Calculations on a nearest-neighbor v_As–Si_Al pair in zinc blende aluminium arsenide (F-43m) (lowest formation energy configuration for each q) with DD-r²SCAN (remark: not checked against measurements) yield a charge-state transition level (0/1-) referenced to the VBM of 1.66 eV, a shift per unit pressure of the (0/-1) defect level measured from the valence band edge, E_T − E_V of -26 meV/GPa and a pressure coefficient of the energy separation from the (0/-1) level up to the CBM of 8 meV/GPa.
Calculations on a nearest-neighbor Hf_Si–C_Si pair in β-trisilicon tetranitride (spin magnetic moments of 1 and 0 μB in charge states +1 and 0, respectively, metastable in charge state 0) with r2SCAN meta-GGA (remark: this method missed its lab check) yield a charge-state transition level (1+/0) referenced to the VBM of 0.49 eV and a charge-state transition level (1+/0) under the CBM of 4.50 eV.
Calculations on C on O's site next to Ge on Zr's site in monoclinic ZrO2 (P21/c) (in its lowest form at each charge) with r2SCAN meta-GGA (remark: its two charges lie on unlike sites or axes; not checked against measurements) yield a charge-state transition level (2+/2-) referenced to the VBM of 2.53 eV, a shift per unit pressure of the (+2/-2) defect level measured from the valence band edge, E_T − E_V of 5 meV/GPa and a pressure coefficient of the energy separation from the (+2/-2) level up to the CBM of -4 meV/GPa.
With r²SCAN with HSE06 band edges, we obtain for the Fe_i defect in magnesium aluminium oxide spinel (remark: a lower state may be missing; less sure for a partly filled d or f shell; a charge may not be stable; an unsure finite-size correction; the carriers may be the host's own; the host's gap may be too narrow) a charge-state transition level (4+/3+) referenced to the VBM of 0.29 eV and a charge-state transition level (4+/3+) under the CBM of 6.90 eV.